Calculated properties

Crystal; Symmetry; System; Functional; Remark; Result
Si(100)-(2×1), with one OH and one H on each dimer, and every OH on the same side of the row; -; "MoO2Cl2 adsorbed on a full inhibitor layer of (dimethylamino)trimethylsilane (bound by SiMe3(NMe2) + H* → SiC3H9* + C2H7N; 3.4 per nm²), less one molecule per cell,, 1.18 nm² cell"; optB88-vdW//r2SCAN+rVV10; not checked against measurements; E_ads of the molecule (negative = bound) -0.89 eV
amorphous-phase In₂O₃; -; "O atom (bonded to 3 In; 3.97 Å from the defect) at interstitial H (charge -1; as H on metal; nearest metals In at 1.8 Å, In at 2.0 Å, In at 3.1 Å, In at 3.4 Å and In at 3.4 Å)"; r2SCAN; "such values missed their lab check; a learned potential made the glass; usually not the lowest form at this charge; includes a lasting rearrangement of the glass"; "nuclear quadrupole coupling constant C_Q of ¹⁷O 2.56 MHz; ηQ 0.34"
H atom in an interstitial position near the boundary between monoclinic HfO₂(001) and amorphous SiO₂; -; 0.5 Å into the amorphous SiO2 from interface 1, bonded to 1 O at charge +1, bonded to 2 Hf at charge -1; HSE06; "one site in one model; shallow levels aren't counted; its depth differs with its charge"; "favored charge state at EF = EV of monoclinic HfO₂ 1 e; equilibrium charge state q for EF at the monoclinic HfO₂ CBM -1 e"
interstitial O at the asymmetric 35.4° grain boundary (1 -4 1)/(-11 -4 5) (Σ27) in bcc W; -; site ranked 46 of 88 from the most stable by a learned potential, 0.78 solute atoms per nm²; r2SCAN; it moved off that site as it relaxed; "closest O-W approach 2.07 Å; Bader charge qB of the O impurity -1.27 e; Voronoi volume of the O solute 10.8 Å^3"
AlMe2Cl on clean Cu₂O(111); -; coverage 0.81 per nm², intact; HSE06-D3//r2SCAN+rVV10; "not checked against measurements; counts from the monomer, though the vapour can be largely dimers; the surface is metastable, as it has a lower form; at best metastable, as a reacted form is lower in r2SCAN+rVV10"; adsorption energy (negative if bound) -3.25 eV
bare (0001) surface of α-Al₂O₃; -; "C atom (bonded to 3 H and Al, and to Al of the surface; one of 3 alike) of intact adsorbed AlMe3, coverage 0.73 per nm²"; HSE06 ΔSCF on r2SCAN+rVV10 geometries; "its lab check passed, but had no case like this; at best metastable, as a reacted form is lower"; C 1s binding energy (referenced to the vacuum level of the adsorbate-free surface, calibrated to one measured line) 289.60 eV
rutile tin dioxide; #136; rhodium substitutional on tin; HSE06; -; "most positive stable charge state 1 e; lower limit of the stable charge states -1 e"
monoclinic (P21/c) HfO2 with Al on 6.25% of the cation sites and compensating vacancies on 1.56% of the O sites, with the dopants filling adjacent cation planes in turn, normal to the polar phase's b axis; -; stress-free, Hf30Al2O63 cell; r2SCAN; not checked against measurements; "shortest edge length of the pseudo-cubic unit cell 5.101 Å; intermediate pseudo-cubic cell parameter 5.153 Å; pseudocubic long-axis length 5.303 Å"
indium phosphide (InP); #186; 1/3[21̄1̄0](0001) slip, in the shuffle set; LDA on r2SCAN geometries; not checked against measurements; unstable SFE with out-of-plane relaxation only 946 mJ/m²
polar orthorhombic HfO₂ (space group 29) with cation-site Gd at 12.5% and compensating O vacancies on 3.12% of the O sublattice; -; (001) film at -2% biaxial strain, one quasi-random Hf28Gd4O62 cell, single domain, axis 1 the long one and 3 along the polarization as counted from fluorite; LDA; "not checked against measurements; functionals disagree widely"; piezoelectric stress constant e33 -0.62 C/m2
gas-phase reaction Si(nPr)(OMe)3 → SiH(nPr)(OMe)2 + HCHO; -; -; ωB97M(2)//PBE0-D3(BJ); not checked against measurements; reaction enthalpy ΔHr at T = 298 K 202.4 kJ/mol
α-cristobalite SiO₂ (101) with silanol number αOH = 4.9 nm⁻² (single silanols); -; "O atom (in C2H6GaO3; bonded to H and O; accepting 2 H bonds from O, donating an H bond to O) of the adsorbed product of the step O-GaMe2* + O3 → O-GaMe(CH2-OOOH)* (earlier: GaMe3 binds at O-H and loses Me as CH4), coverage 0.61 per nm²"; r2SCAN ΔSCF on r2SCAN+rVV10 geometries; "its lab check passed, but had no case like this; the product may have lower forms"; "O 1s binding energy (referenced to the vacuum level of the adsorbate-free surface, calibrated to one measured line) 538.74 eV; ΔEB(O 1s) relative to the substrate line 0.77 eV; O 1s initial-state shift vs. the substrate line 1.34 eV; screening component of the substrate-referenced oxygen 1s binding-energy shift -0.57 eV"
GaN(0001), with OH on three in four of the top Ga atoms and H2O on the rest, after replacing 2.9 OH per nm² by F; -; 1.05 nm² cell; r2SCAN+rVV10; "the polar slab has an unscreened field; the starting surface has a lower form"; back-bond scission count per cell 0.0
a 4-atom Fe cluster on graphene; -; unreacted with the surface; PBEsol; the same calculation in r2SCAN+rVV10 missed its lab check; energy of the heaped or upright form less the flat-lying form -1.16 eV
Cu at the (10-13)[1-210] symmetric tilt grain boundary in hcp Ru; -; one solute atom per 0.67 nm²; r2SCAN; this method missed its lab check; segregation energy at the preferred site with respect to the substitutional position in bulk Ru (negative = exothermic) -0.60 eV
low-density a-InGaZnO₄ (ρ = 5.24 g/cm³); -; "Ga atom (bonded to 4 O; 3.81 Å from the defect) at an O vacancy holding one H (charge +1; as H on metal; the missing O was bonded to 2 Ga and 1 Zn; nearest metals Ga at 1.7 Å, Ga at 1.8 Å, Zn at 3.4 Å, Ga at 3.9 Å and In at 3.9 Å)"; r2SCAN; "not checked against measurements; a learned potential made the glass; without the cell's charged background, about 0.2 eV higher per unit of positive charge; with the core hole its sign may differ"; "Ga 1s XPS binding energy shift (initial-state approximation) referenced to the mean of all Ga sites in the defect-free film 0.11 eV; defect-induced initial-state shift in the Ga 1s binding energy of the same atom 0.07 eV"